Simulation summary

When tetragonal MnRu4Pb3 (space group I4/mmm) (+1.6% biaxial strain in the (001) plane, other dimensions held) is calculated with DFT-PBEsol, the DOS within ~0.4 eV of EF is 0.687 states/eV per atom, the largest on-site spin moment is 3.544 μB, the strain energy is 10.05 meV/atom and the average in-plane normal stress (+ tensile, − compressive) is 5.790 GPa. When tetragonal HgMn6Te7 (space group I-4m2) (on the lattice of HgZn6Te7) is calculated with PBEsol+DMFT, the highest long-lived on-site d-electron moment in the paramagnetic (PM) phase is 4.759 μB and the largest instantaneous d-shell moment m_inst is 4.784 μB. We ran revTPSS on orthorhombic NbPt2 (space group Immm) and found that its DOS within ~0.2 eV of EF is 0.540 states/eV per atom and its avg. Fermi velocity vF is 6.201 10⁵ m/s. When cubic KLi3Ta4O12 (space group Im-3) is calculated with DFT-PBEsol, the Poisson's ratio from the Hill-averaged bulk and shear moduli is 0.178, the polycrystalline P-wave velocity is 6.308 km s⁻¹, the aggregate shear-wave velocity VS is 3.947 km s⁻¹ and the elastic Debye temperature θD is 581.7 K. When tetragonal TiNi2Pt (space group P4/mmm) is calculated with DFT-r2SCAN, the density ρ is 11.77 g/cc, the average nearest-neighbour interatomic distance is 2.618 Å, the unit-cell parameter a is 3.710 Å, the lattice parameter c is 3.694 Å and the avg. NN distance at the Pt site (12 neighbors) is 2.620 Å. We ran MACE-MPA-0 (machine-learned potential) on Hg3SnSe3Te (space group Amm2) and found that its ΔEf is -0.16 eV per atom. When monoclinic RbAlP (space group C2/m) is calculated with DFT (LDA), the atomic volume is 24.2 Å³ per atom. When hexagonal Sc3Pd2Sn4 (space group P-6) is calculated with PET-OMAD-S (machine-learned potential), the minimum optical phonon frequency ω_min at the Γ point (imaginary modes negative) is 59.92 1/cm. When PtSn4S10 (space group P-3m1) is calculated with rMS-RPBEl, the theoretical minimum direct energy gap is 1.689 eV. We ran optPBE-vdW on hexagonal Ti4GaAlN2 (space group P-6m2) and found that its atomic volume is 13.3 Å³ per atom. We ran r2SCAN+D3(BJ) on TeSO4 (space group C2/c) (at 8 GPa) (remark: doubtful) and found that its mh* (harmonic average over directions) is 1.736 m_e. We ran DFT-r2SCAN on SrCaAs4 (space group C2/m) and found that its density ρ is 4.765 g/cc, its average nearest-neighbour interatomic distance is 2.819 Å, its unit-cell parameter a is 8.870 Å, its lattice constant b is 3.793 Å, its lattice parameter c is 9.076 Å and its lattice angle β of the conventional cell is 102.7 °. We ran DFT-r2SCAN on monoclinic AuZrPO5 (space group C2/c) (on the lattice of AgZrPO5) and found that its average nearest-neighbour interatomic distance is 1.733 Å and its avg. NN distance at the Au site (3 neighbors) is 2.338 Å. When rhombohedral Zn4P2ClI (space group R-3m) is calculated with DFT-PBEsol, the atomic volume is 18.9 Å³ per atom. When GdCu2 (space group Imma) is calculated with HSEsol, the DOS within ~0.2 eV of EF is 0.523 states/eV per atom, the spin polarisation in the vicinity of the Fermi level is 4.20 % and the largest on-site spin moment is 7.191 μB. We ran r2SCAN0 on CdZn4S2Se3 (space group Imm2) and found that its atomic volume is 22.5 Å³ per atom. We ran DFT-PBEsol on rhombohedral MgGeO3 (space group R32) and found that its elastic stiffness coefficient c33 is 352.1 GPa, its elastic stiffness coefficient c44 is 100.7 GPa, its Poisson's ratio from the Hill-averaged bulk and shear moduli is 0.265, its polycrystalline P-wave velocity is 8.023 km s⁻¹, its aggregate shear-wave velocity VS is 4.538 km s⁻¹ and its elastic Debye temperature θD is 704.5 K. In the lab, MgGeO3 (ilmenite structure, R-3) shows a longitudinal speed of sound of 7.97 km/s (polycrystal) and a transverse speed of sound of 4.21 km/s (polycrystal). When tetragonal PbSnSeTe (space group P4mm) (+3% uniaxial strain along [001]) is calculated with DFT-PBEsol, the unit-cell parameter a is 4.378 Å, the lattice parameter c is 12.84 Å, the density ρ is 7.186 g/cc, the average nearest-neighbour interatomic distance is 2.957 Å, the distance from selenium to the closest atom in its first coordination shell is 2.798 Å and the longest Se–neighbour distance in the first coordination sphere is 3.432 Å. When tetragonal Mg5NiIn (space group P4/mmm) is calculated with GAM, the theoretical Eg is 0.00 eV. When double perovskite Ba2YNbO6 (+1% uniaxial strain along [111]) is calculated with DFT-PBEsol, the unit-cell parameter a is 8.417 Å, the density ρ is 6.154 g/cc, the average nearest-neighbour interatomic distance is 2.207 Å, the distance from oxygen to the closest atom in its first coordination shell is 1.989 Å, the longest O–neighbour distance in the first coordination sphere is 2.219 Å and the mean transverse normal strain is -0.304 %. As measured, unstrained Ba2YNbO6 (Fm-3m) has a = 8.436 Å and a density of 6.11 g/cm³. When BaCuTeO6 (space group P-31m) is calculated with DFT-PBEsol, the ΔEf is -1.14 eV per atom. When TiFe3Cd2 (space group P4/mmm) (on the lattice of TiFe3Al2) is calculated with BLYP, the magnetic moment per atom is 0.61 μB per atom. We ran DFT-PBEsol on rhombohedral V4WC4P (space group R-3m) and found that its DOS within ~0.2 eV of EF is 0.707 states/eV per atom, its GH is 117.9 GPa, its Hill-averaged Young's modulus is 310.6 GPa, its elastic stiffness coefficient c11 is 456.4 GPa, its elastic stiffness coefficient c12 is 158.4 GPa and its elastic stiffness coefficient c13 is 218.5 GPa. We ran DFT-r2SCAN on hexagonal Mg2Sc2O5 (space group P6_3/mmc) and found that its unit-cell parameter a is 3.358 Å, its lattice parameter c is 22.56 Å, its density ρ is 3.293 g/cc and its average nearest-neighbour interatomic distance is 1.995 Å. We ran MACE-MPA-0 (machine-learned potential) on orthorhombic Ta2RuPt (space group Cmmm) (+1.6% uniaxial strain along [001]) (remark: doubtful) and found that its strain energy is 1.839 meV/atom and its σ (uniaxial, tension positive) is 2.314 GPa. When trigonal Ge3Si4C5 (space group P3m1) is calculated with MACE-MPA-0 (machine-learned potential), the atomic volume is 12.6 Å³ per atom. When trigonal Tl2WF6 (space group P-3m1) is calculated with DFT (LDA), the atomic volume is 14.9 Å³ per atom. We ran DFT-PBEsol on tetragonal Co8Ni (space group I4/mmm) and found that its DOS within ~0.2 eV of EF is 1.128 states/eV per atom, its spin polarisation in the vicinity of the Fermi level is -73.37 %, its GH is 115.4 GPa, its Hill-averaged Young's modulus is 298.9 GPa, its elastic stiffness coefficient c11 is 435.3 GPa and its elastic stiffness coefficient c12 is 96.64 GPa. When rhombohedral V3Mo2 (space group R-3m) (+3% uniaxial strain along [11-20]) is calculated with OFR2, the DOS within ~0.2 eV of EF is 0.979 states/eV per atom. When monoclinic Ge3Sn3Si2 (space group Cm) (+0.5% biaxial strain in the (001) plane) is calculated with DFT-HSE06, the theoretical minimum direct energy gap is 0.831 eV, the strain energy is 0.415 meV/atom and the average in-plane normal stress (+ tensile, − compressive) is 0.575 GPa. We ran MACE-MPA-0 (machine-learned potential) on MnPd4Au (space group P-1) and found that its elastic Debye temperature θD is 268.4 K. We ran DFT-r2SCAN on rhombohedral Sc4Ag2MgAl (space group R-3m) (+2.25% uniaxial strain along [11-20], other dimensions held) and found that its DOS within ~0.2 eV of EF is 0.841 states/eV per atom, its strain energy is 4.258 meV/atom and its σ (uniaxial, tension positive) is 2.887 GPa.